DFT results

Sn3PbO8 (Pm), +2% biaxial strain in the (001) plane; r2SCAN (remark: doubtful: two programs disagree under PBEsol); median energy of the optical transitions: 7.242 eV
CdTiSi2O7 (C2); QSGW; computed band gap: 6.41 eV
HfLi4Zn (F-43m); LDA; density of states within about 0.2 eV of the Fermi level: 0.367 states/eV per atom
LaPbO₂Br (I4mm, tetragonal); revTPSS; computed smallest direct gap: 3.193 eV
CaMgTi4O8 (Amm2); BEEF-vdW (remark: doubtful: it includes the strain energy of another functional's geometry); formation energy: -2.91 eV per atom
Mg₄TiAg₅ (P4/mmm, tetragonal); PBEsol; volume: 17.4 Å³ per atom
VInF₃ (Pm3̄m, cubic); LDA; volume: 13.4 Å³ per atom
TaCo₄Al₅ (P4/mmm, tetragonal); r²SCAN+rVV10; density of states within about 0.2 eV of the Fermi level: 0.394 states/eV per atom
FeGaO₄ (I4₁md, tetragonal), biaxial ε_∥ = -0.8%, (001) plane; HSE06; computed band gap: 0.69 eV
BiTl2FeO6 (R3); r²SCANh (remark: not the ground state); computed band gap: 1.46 eV
AgCuHgGeTe₄ (I4̄, tetragonal); PET-OMAD-S (machine-learned potential); volume: 29.7 Å³ per atom
Heusler MnCo₂Si (Fm3̄m, cubic), biaxial ε_∥ = -2%, (111) plane; HSE06; net magnetic moment: 1.26 μB per atom [observed: unstrained MnCo2Si (L21, Fm-3m): saturation moment per atom 1.2 μB (polycrystal, bulk sample)]